At the HSE06 hybrid DFT level, Lu3Ga2Al3O12 garnet shows a calculated band gap of 6.2 eV.
At the r2SCAN meta-GGA level, K2CdZn2GeTe6 (#15) shows a calculated band gap of 0.8 eV.
At the HSE06 hybrid DFT level, AgHg3Ti3NbO12 (R-3) shows a calculated band gap of 3.4 eV.
According to r2SCAN+U, double perovskite Ba2ZnMoO6 has a calculated band gap of 2.6 eV.
According to r2SCAN meta-GGA, BaPb4Te5 (#71) has a calculated band gap of 1.5 eV.
At the r2SCAN+rVV10 level, BiSbSe3S (Cm) shows a calculated band gap of 1.0 eV.
According to r2SCANh, Fe4O5 (#63) has a calculated band gap of 0.0 eV.
At the HSE06 hybrid DFT level, NaPa3O8 (#221) shows a calculated band gap of 4.0 eV.